Calculated properties

Formula & System & Method & Remark & Energy of mixing from GeSe and GeS as such sheets [meV/atom] \\
\hline
Ge4Se3S & sheet & optB86b-vdW & doubtful: it includes the strain energy of another functional's geometry & 4.174 \\
ordered GeSe₀.₅S₀.₅ & isolated sheet & HSE & doubtful: it includes the strain energy of another functional's geometry & 11.99 \\